Simulation summary

| compound | space group | case | theory | T_c (isotropic Migdal–Eliashberg) [K] |
|---|---|---|---|---|
| Cu3S4 | Fd-3m, No. 227 | spin-orbit: if heavy | isotropic Eliashberg theory in r2SCAN | 6.0 |